Calculated properties

monoclinic ZrHf₃N₄ (C2/m) by DFT (PBEsol) => mean density of states in a window of roughly ±0.2 eV centred on E_F 0.304 states/eV per atom
CoRuNi2Ge4 (Pm), +2.4% uniaxial strain along [010] by DFT (PBEsol) => mean density of states in a window of roughly ±0.2 eV centred on E_F 0.375 states/eV per atom, energy relative to the unstrained structure 1.785 meV atom⁻¹, σ_uniaxial (tensile > 0) 1.861 GPa
Sn6Ge3Si (R3m) by rSCAN => mean density of states in a window of roughly ±0.2 eV centred on E_F 0.118 states/eV per atom
tetragonal Ga₂Zn₂Ca (P4/nmm) by DFT (PBEsol) => mean density of states in a window of roughly ±0.2 eV centred on E_F 0.322 states/eV per atom
WCoAs (P4/nmm) by r2SCAN meta-GGA => mean density of states in a window of roughly ±0.2 eV centred on E_F 0.516 states/eV per atom, spin polarisation of the electronic states near the Fermi level 1.53 %, maximum site-projected spin moment 0.590 μB
hexagonal Ni₆Ge₂P (P6̄2m), (0001) biaxial strain, ε_∥ = +2%, ε_⊥ = 0 by r2SCAN meta-GGA => mean density of states in a window of roughly ±0.2 eV centred on E_F 0.227 states/eV per atom
hexagonal AgMo₂KC₂ (P6̄m2), -0.75% uniaxial strain parallel to [0001] by DFT (PBE) => mean density of states in a window of roughly ±0.2 eV centred on E_F 0.620 states/eV per atom, energy relative to the unstrained structure 0.598 meV atom⁻¹, σ_uniaxial (tensile > 0) -1.279 GPa
tetragonal OsK₂Cl₅Br (I4mm) by DFT (PBEsol) => mean density of states in a window of roughly ±0.2 eV centred on E_F 0.610 states/eV per atom, spin polarisation of the electronic states near the Fermi level -99.79 %, maximum site-projected spin moment 1.438 μB
Zr4C3N (R-3m), -1.5% biaxial strain in the (0001) plane by WC => mean density of states in a window of roughly ±0.2 eV centred on E_F 0.181 states/eV per atom
BeGa (P-6m2), at 8 GPa by DFT (PBE) => mean density of states in a window of roughly ±0.2 eV centred on E_F 0.322 states/eV per atom
rhombohedral VSnN₂ (R3̄m) by DFT (PBE) => mean density of states in a window of roughly ±0.2 eV centred on E_F 0.357 states/eV per atom, average v_F 4.621 10⁵ m/s
cubic tricopper silicide (Cu₃Si) (Fm3̄m) by DFT-LDA => mean density of states in a window of roughly ±0.2 eV centred on E_F 0.219 states/eV per atom, average v_F 11.15 10⁵ m/s